Calculated properties

Co5MnP in P4/mmm | GGA-PBEsol | average DOS within approximately ±0.2 eV of the Fermi level: 1.059 states/eV per atom | spin polarization near the Fermi level: 26.79 % | highest spin moment of any atom: 1.381 μ_B | magnetocrystalline anisotropy energy (MAE, easy axis positive): 0.030 meV/atom | magneto-crystalline anisotropy energy (MAE) per volume (positive values favour an easy axis): 0.465 MJ/m³ | orbital magnetic moment of the most magnetic element: 0.021 μ_B